Computed values

Co8MoNbTa2 (P3m1), -1.6% uniaxial strain along [0001]
functional: DFT-PBE
DOS near EF (about ±0.4 eV): 1.453 states/eV per atom
spin polarization P close to the Fermi level: -11.17 %
largest local spin magnetic moment μ_spin: 1.168 μ_B
total energy per atom referenced to zero strain: 3.180 meV/atom
applied uniaxial stress (σ > 0 for tension): -5.179 GPa

FeNi9Pt2 (P4/mmm)
functional: DFT-PBEsol
DOS near EF (about ±0.4 eV): 1.262 states/eV per atom
spin polarization P close to the Fermi level: -50.31 %
largest local spin magnetic moment μ_spin: 2.823 μ_B

CoWP (Pnma), +3% uniaxial strain along [010]
functional: PW91
DOS near EF (about ±0.4 eV): 0.598 states/eV per atom
total energy per atom referenced to zero strain: 7.701 meV/atom
applied uniaxial stress (σ > 0 for tension): 7.079 GPa

Al3CoTi2 (Pmm2)
functional: DFT-r2SCAN
DOS near EF (about ±0.4 eV): 0.625 states/eV per atom
spin polarization P close to the Fermi level: -2.85 %
largest local spin magnetic moment μ_spin: 1.326 μ_B